DFT results

Compound	Space group	Case	Theory	Remark	Result
cubic Ru3ThC	Pm-3m, no. 221	-	r2SCAN+rVV10	-	shear modulus 115 GPa; Young's modulus 299 GPa
NiAlSi	F-43m	spin-orbit: if heavy	r2SCAN with the coupling to phonons	-	Sommerfeld coefficient γ in r2SCAN, with any correction for spin-orbit coupling 3.18 mJ/(mol K²)
Th2P3S	Pmma	-	optB86b-vdW	-	volume 21.6 Å³/atom
Cu3Ta7O19	P-1	(10-1) surface	r2SCAN+U	may be polar	surface energy 1.33 J/m2